DFT results

| crystal | symmetry | case | functional | net magnetization [Bohr magnetons per atom] |
|---|---|---|---|---|
| VZrS2Se2 | P2/m | sheet, 1-layer | HSE12 | 0.23 |